DFT results

- tetragonal ordered GaAs0.25Sb0.75 (I-42m): hybrid DFT (HSE06) theoretical largest energy gap near the Fermi level 0.757 eV, theoretical HOMO-LUMO energy gap ΔE_HL 0.757 eV [experiment: GaAs0.25Sb0.75 (alloy, F-43m): band gap 0.68 eV (polycrystal, 300 K, optical)]
- monoclinic Au5Zn2 (C2/c): hybrid DFT (HSE06) N(E) within ~0.4 eV of E_F 0.215 states/eV per atom
- orthorhombic Au6InSn3 (Cmc21): PET-OMat-S (machine-learned potential) min. optical phonon freq. at Γ (imag. as negative) 15.56 cm^-1
- tetragonal MoCr8(101) slab (I4/mmm), 5.4 Å thick: DFT (r2SCAN) work function Φ 4.14 eV